First-principles data

the reaction BH2F* → BHF* + H* on Mo(110) / r2SCAN+rVV10//rev-vdW-DF2 (remark: the same calculation in rev-vdW-DF2 missed its lab check) / activation barrier from the adsorbed reactant: 0.01 eV / energy of the transition state relative to the gas-phase reactant: -2.28 eV
reaction RuCp2* → Ru(cyclo[CCHCHCHCH])(Cp)* + H* on Ru(0001) precovered with 1.9 (Cp) per nm², surface cell area 1.59 nm² / optB88-vdW//rev-vdW-DF2 (remark: the same calculation in rev-vdW-DF2 missed its lab check on clean surfaces' barriers) / activation barrier from the adsorbed reactant: 0.17 eV
BHOC(CF$_3$)(CHC(CF$_3$)(O))* → hfac* + BH* on Cu(111), hfac: hexafluoroacetylacetonate / optB88-vdW//rev-vdW-DF2 (remark: the same calculation in rev-vdW-DF2 missed its lab check) / activation barrier from the adsorbed reactant: 1.06 eV
dissociation of adsorbed CH$_2$CHC into CHCHC* and H* on Si-terminated C54 TiSi$_2$(111) / optB88-vdW//rev-vdW-DF2 (remark: the same calculation in rev-vdW-DF2 missed its lab check) / activation barrier from the adsorbed reactant: 0.93 eV
the reaction SiClF* → SiCl* + F* on Si-terminated MnP-type RhSi(011) (axes b < a < c) / RPBE//rev-vdW-DF2 / activation barrier from the adsorbed reactant: 0.45 eV
the reaction SiCl3F* → SiCl3* + F* on Ni/Si-terminated NiSi(111) / r2SCAN+rVV10//rev-vdW-DF2 (remark: the same calculation in rev-vdW-DF2 missed its lab check; the path may rise further; only an estimate, as no saddle converged) / activation barrier from the adsorbed reactant: 1.11 eV / energy of the transition state relative to the gas-phase reactant: 0.69 eV
elementary step *SiOC(CH$_3$)(CHC(CH$_3$)(O)) → *acac + *Si over Rh(111), acac: acetylacetonate / optB88-vdW//rev-vdW-DF2 (remark: the same calculation in rev-vdW-DF2 missed its lab check) / activation barrier from the adsorbed reactant: 0.71 eV
elementary step CH$_2$NC* → CH$_2$* + CN* on Si-terminated IrSi(011) (b < a < c setting) / optB88-vdW//rev-vdW-DF2 (remark: the same calculation in rev-vdW-DF2 missed its lab check) / activation barrier from the adsorbed reactant: 1.49 eV